DFT results

Calculations on the $\mathrm{B_{Ga}}$–$\mathrm{O_{As}}$ pair in zinc-blende GaAs (F-43m, No. 216) (charge 0, spin 1/2, about C3v symmetry, nucleus: O with 3 Ga at 1.99 Å, part of the defect, 3.58 Å from the atom with the most spin) with HSE06 (remark: this charge is never the stable one) yield an isotropic hyperfine parameter a for ¹⁷O of -36.1 MHz, an electron–nuclear dipolar coupling constant T for ¹⁷O (A∥ = A$_{iso}$ + 2T) of -1.22 MHz, an eQV_zz/h at the ¹⁷O nucleus of 7.66 MHz, a nuclear quadrupole coupling asymmetry η of 0.00, an integrated spin magnetization in the atom's Voronoi volume of 0.028 electrons and an integrated s spin density inside the atomic PAW sphere of 0.004 electrons.
Calculations on the $\mathrm{W_{Hf}}$–$\mathrm{H_{i}}$ pair in ordered Hf$_{0.5}$Zr$_{0.5}$O$_{2}$ (Pc, No. 7) (polar orthorhombic phase, Hf and Zr in alternate (001) planes, charge -1, spin 1, about C1 symmetry, nucleus: O with 2 Zr at 2.01 to 2.14 Å, 1 W at 2.05 Å and 1 H at 2.30 Å, 2.05 Å from the atom with the most spin) with PBEsol on HSE06 geometries yield an isotropic hyperfine parameter a for ¹⁷O of -3.73 MHz, an electron–nuclear dipolar coupling constant T for ¹⁷O (A∥ = A$_{iso}$ + 2T) of 3.30 MHz and an integrated spin magnetization in the atom's Voronoi volume of 0.108 electrons.
With DD-PBE0 on HSE06 geometries, we obtain for the $\mathrm{C_{O}}$–$\mathrm{Ta_{Zr}}$ pair in monoclinic ZrO$_{2}$ (P2$_{1}$/c, No. 14) (charge 0, spin 1/2, on the O site with 4 Zr at a mean 2.21 Å, about C1 symmetry, nucleus: O with 4 Zr at 2.15 to 2.27 Å, 2.76 Å from the atom with the most spin) (remark: this charge is never the stable one) an isotropic hyperfine parameter a for ¹⁷O of -4.55 MHz, an electron–nuclear dipolar coupling constant T for ¹⁷O (A∥ = A$_{iso}$ + 2T) of -3.32 MHz, an eQV_zz/h at the ¹⁷O nucleus of -0.73 MHz and an integrated spin magnetization in the atom's Voronoi volume of 0.020 electrons.
With HSE06, we obtain for a $\mathrm{Y_{Ge}}$ center in tetragonal GeO$_{2}$ (charge +1, spin 1, about C2v symmetry, nucleus: O with 2 Ge at 1.82 Å and 1 Y at 2.11 Å, 2.88 Å from the atom with the most spin, mean of 2 alike) an isotropic hyperfine parameter a for ¹⁷O of -2.22 MHz, an electron–nuclear dipolar coupling constant T for ¹⁷O (A∥ = A$_{iso}$ + 2T) of -1.70 MHz, an integrated spin magnetization in the atom's Voronoi volume of 0.021 electrons, an integrated s spin density inside the atomic PAW sphere of 0.001 electrons and a l = 1 component of the spin population in the atom's PAW sphere of 0.020 electrons.
Calculations on Os on Hf's site in monoclinic HfO2 (P21/c) (charge 0, spin 1, about C1 symmetry, nucleus: O with 1 Os at 2.01 Å and 2 Hf at 2.11 to 2.16 Å, 2.01 Å from the atom with the most spin) with PBEsol on HSE06 geometries yield an isotropic hyperfine parameter a for ¹⁷O of -0.61 MHz, an electron–nuclear dipolar coupling constant T for ¹⁷O (A∥ = A$_{iso}$ + 2T) of -6.70 MHz, an eQV_zz/h at the ¹⁷O nucleus of -4.23 MHz and an integrated spin magnetization in the atom's Voronoi volume of 0.106 electrons.
With PBEsol on HSE06 geometries, we obtain for the $\mathrm{P_{Si}}$–$\mathrm{Y_{Hf}}$ pair in hafnon (HfSiO$_{4}$) (charge +1, spin 1/2, about Cs symmetry, nucleus: O with 1 Si at 1.59 Å, 1 Hf at 2.12 Å and 1 Y at 2.35 Å, 2.52 Å from the atom with the most spin) an isotropic hyperfine parameter a for ¹⁷O of -0.65 MHz, an electron–nuclear dipolar coupling constant T for ¹⁷O (A∥ = A$_{iso}$ + 2T) of -6.29 MHz, an eQV_zz/h at the ¹⁷O nucleus of -2.57 MHz and an integrated spin magnetization in the atom's Voronoi volume of 0.040 electrons.
Calculations on the $\mathrm{S_{O}}$–$\mathrm{Zr_{Si}}$ pair in α-quartz SiO$_{2}$ (charge -1, spin 1/2, about C1 symmetry, nucleus: O with 2 Si at 1.62 Å, 3.3 Å from the atom with the most spin) with PBEsol on HSE06 geometries yield an isotropic hyperfine parameter a for ¹⁷O of -17.6 MHz, an electron–nuclear dipolar coupling constant T for ¹⁷O (A∥ = A$_{iso}$ + 2T) of -0.48 MHz, an eQV_zz/h at the ¹⁷O nucleus of -5.02 MHz and an integrated spin magnetization in the atom's Voronoi volume of 0.017 electrons.
Calculations on the $\mathrm{N_{O}}$–$\mathrm{P_{Si}}$ pair in ZrSiO$_{4}$ (I4$_{1}$/amd, No. 141) (charge +1, spin 1/2, about Cs symmetry, nucleus: O with 1 P at 1.54 Å and 2 Zr at 2.24 to 2.37 Å, 2.65 Å from the atom with the most spin, mean of 2 alike) with PBEsol on HSE06 geometries yield an isotropic hyperfine parameter a for ¹⁷O of -1.68 MHz, an electron–nuclear dipolar coupling constant T for ¹⁷O (A∥ = A$_{iso}$ + 2T) of -6.87 MHz, an eQV_zz/h at the ¹⁷O nucleus of -4.74 MHz and an integrated spin magnetization in the atom's Voronoi volume of 0.039 electrons.